- TaMnIrRh in I-4m2: DFT-PBEsol DOS near E_F (about ±0.4 eV) 0.846 states/eV per atom, maximum local spin moment 2.704 μ_B
- Ca3Ni7Pt2 in R-3m, neutral Ni vacancy (7-fold site), 36-atom cell: HSE12 DOS near E_F (about ±0.4 eV) 0.216 states/eV per atom, spin polarisation in the vicinity of the Fermi level 10.66 %, net spin magnetic moment per cell 15.09 μ_B, maximum local spin moment 0.942 μ_B
- Al6Co5Fe in Cmmm: DFT-PBEsol DOS near E_F (about ±0.4 eV) 0.447 states/eV per atom
- Ca2Ni6GeC in R-3m, Co substituting for Ni, 1 in 24: DFT-PBEsol DOS near E_F (about ±0.4 eV) 0.525 states/eV per atom
- CaInNY2 in P4/mmm, Ca-site Hf, 16.7% Hf: DFT-PBEsol DOS near E_F (about ±0.4 eV) 0.297 states/eV per atom
- YSc2PtGa3Ge2 in Amm2: TM DOS near E_F (about ±0.4 eV) 0.441 states/eV per atom
- Al2CuMgPd2Y3 in Amm2: DFT-PBEsol DOS near E_F (about ±0.4 eV) 0.631 states/eV per atom
- Ti8AlC4 in I4/m, neutral Ti vacancy (site 1 of 2), 26-atom cell: DFT-HSE06 DOS near E_F (about ±0.4 eV) 0.463 states/eV per atom
- C2N3Ta5 in Cm, neutral C vacancy (site 1 of 2), 30-atom cell: DFT-HSE06 DOS near E_F (about ±0.4 eV) 0.349 states/eV per atom
- palladium diselenide in Pa-3, Pd-site Sb, 1 in 8: HISS DOS near E_F (about ±0.4 eV) 0.392 states/eV per atom
- Cu3Eu2Ga4Zn in Cm: HISS DOS near E_F (about ±0.4 eV) 0.384 states/eV per atom, spin polarisation in the vicinity of the Fermi level -2.35 %, maximum local spin moment 6.973 μ_B
- Mo2TaTi2 in R-3m, neutral Mo-on-Ta antisite, 35-atom cell: r²SCAN+rVV10 DOS near E_F (about ±0.4 eV) 1.038 states/eV per atom
- Ni5Sn in R32, neutral Ni vacancy (next to 10 Ni and 2 Sn), 24-atom cell: DFT-PBEsol DOS near E_F (about ±0.4 eV) 1.507 states/eV per atom, spin polarisation in the vicinity of the Fermi level -10.18 %, maximum local spin moment 0.202 μ_B
- Ag2Au6Cu2Mn in C2/m: DFT-HSE06 DOS near E_F (about ±0.4 eV) 0.233 states/eV per atom, spin polarisation in the vicinity of the Fermi level -3.82 %, maximum local spin moment 4.497 μ_B
- AuCa2Pd3Si4 in P-4m2, Au-site Cu, 1 in 4: WC DOS near E_F (about ±0.4 eV) 0.467 states/eV per atom
- Au4BiIn2Sb in Amm2: DFT-r2SCAN DOS near E_F (about ±0.4 eV) 0.372 states/eV per atom